First-principles data

rhombohedral NaLiTlSb (space group R3m) by PET-OMat-S (machine-learned potential) → shear modulus (Hill average) 6.43 GPa, Young's modulus (Hill average) 16.83 GPa, elastic constant C11 40.13 GPa, elastic constant C12 12.65 GPa, elastic constant C13 7.64 GPa, elastic constant C33 14.26 GPa
Au5Cu3 (space group P4/mmm) by EAM (force field) → shear modulus (Hill average) 35.13 GPa, Young's modulus (Hill average) 97.22 GPa, elastic constant C11 200.4 GPa, elastic constant C12 105.6 GPa, elastic constant C13 129.8 GPa, elastic constant C33 141.8 GPa
rhombohedral Ca2BiNbO6 (space group R-3) by MACE-MPA-0 (machine-learned potential) → shear modulus (Hill average) 55.24 GPa, Young's modulus (Hill average) 143.8 GPa, elastic constant C11 225.1 GPa, elastic constant C12 108.0 GPa, elastic constant C13 71.49 GPa, elastic constant C33 162.7 GPa
rhombohedral In2Ga5As7 (space group R3m) by PET-OMAD-S (machine-learned potential) → shear modulus (Hill average) 31.06 GPa, Young's modulus (Hill average) 79.33 GPa, elastic constant C11 105.5 GPa, elastic constant C12 37.56 GPa, elastic constant C13 32.03 GPa, elastic constant C33 119.9 GPa
trigonal La2LuO3 (space group P-3m1) by MACE-MPA-0 (machine-learned potential) → shear modulus (Hill average) 59.58 GPa, Young's modulus (Hill average) 154.7 GPa, elastic constant C11 236.4 GPa, elastic constant C12 101.8 GPa, elastic constant C13 91.32 GPa, elastic constant C33 146.9 GPa
KSeBiS (space group Cm) by MACE-MPA-0 (machine-learned potential) (remark: doubtful: the cell is unstable against strain in DFT) → shear modulus (Hill average) 5.12 GPa, Young's modulus (Hill average) 13.35 GPa, Poisson's ratio (Hill average) 0.302, longitudinal speed of sound in a polycrystal 2.066 km/s, transverse speed of sound in a polycrystal 1.099 km/s, elastic Debye temperature 111.6 K
trigonal CsLiTiF6 (space group P312) by SevenNet-0 (machine-learned potential) → shear modulus (Hill average) 10.51 GPa, Young's modulus (Hill average) 27.52 GPa, elastic constant C11 42.52 GPa, elastic constant C12 18.57 GPa, elastic constant C13 15.48 GPa, elastic constant C33 33.98 GPa
Ta3Nb3As3SbP2 (space group C2) by PBEsol → shear modulus (Hill average) 96.27 GPa, Young's modulus (Hill average) 245.6 GPa, highest zone-centre vibration of the computed cell 368.7 cm⁻¹, energy of mixing from TaNbAsP and TaNbAsSb in the Imm2 structure 42.41 meV/atom, Poisson's ratio (Hill average) 0.275, longitudinal speed of sound in a polycrystal 5.595 km/s
hexagonal Sr2CuAgP2 (space group P-6m2) by PET-OMat-S (machine-learned potential) → shear modulus (Hill average) 36.65 GPa, Young's modulus (Hill average) 89.77 GPa, elastic constant C11 126.6 GPa, elastic constant C12 42.73 GPa, elastic constant C13 23.21 GPa, elastic constant C33 77.66 GPa
SrAg2Ga (space group R-3m) by PET-OMAD-S (machine-learned potential) → shear modulus (Hill average) 20.73 GPa, Young's modulus (Hill average) 53.74 GPa, Poisson's ratio (Hill average) 0.296, longitudinal speed of sound in a polycrystal 3.296 km/s, transverse speed of sound in a polycrystal 1.773 km/s, elastic Debye temperature 205.8 K
orthorhombic Li2MgCl4 (space group Cmmm) by SevenNet-l3i5 (machine-learned potential) → shear modulus (Hill average) 14.59 GPa, Young's modulus (Hill average) 36.40 GPa, Poisson's ratio (Hill average) 0.247, longitudinal speed of sound in a polycrystal 4.530 km/s, transverse speed of sound in a polycrystal 2.624 km/s, elastic Debye temperature 318.6 K
Fe3PtNi2 (space group Cmmm) by MACE-MPA-0 (machine-learned potential) → shear modulus (Hill average) 75.17 GPa, Young's modulus (Hill average) 197.9 GPa, Poisson's ratio (Hill average) 0.316, longitudinal speed of sound in a polycrystal 5.099 km/s, transverse speed of sound in a polycrystal 2.643 km/s, elastic Debye temperature 381.1 K
orthorhombic CdZn4Se4Te (space group Imm2) by MACE-MPA-0+D3(BJ) (machine-learned potential) → shear modulus (Hill average) 18.98 GPa, Young's modulus (Hill average) 51.21 GPa, Poisson's ratio (Hill average) 0.349, longitudinal speed of sound in a polycrystal 3.882 km/s, transverse speed of sound in a polycrystal 1.869 km/s, elastic Debye temperature 214.0 K
TaMnRu2 (space group P4/mmm) by MACE-MPA-0 (machine-learned potential) → shear modulus (Hill average) 110.4 GPa, Young's modulus (Hill average) 288.3 GPa, elastic constant C11 409.1 GPa, elastic constant C12 125.3 GPa, elastic constant C13 206.7 GPa, elastic constant C33 330.8 GPa
La2SSe2 (space group Immm) by PET-MAD-S 1.6+D3(BJ) (machine-learned potential) → shear modulus (Hill average) 17.20 GPa, Young's modulus (Hill average) 45.17 GPa, Poisson's ratio (Hill average) 0.313, longitudinal speed of sound in a polycrystal 3.657 km/s, transverse speed of sound in a polycrystal 1.908 km/s, elastic Debye temperature 198.4 K
NiAlGa (space group Amm2) by PET-OMat-S (machine-learned potential) → shear modulus (Hill average) 54.80 GPa, Young's modulus (Hill average) 140.1 GPa, Poisson's ratio (Hill average) 0.278, longitudinal speed of sound in a polycrystal 5.622 km/s, transverse speed of sound in a polycrystal 3.117 km/s, elastic Debye temperature 416.9 K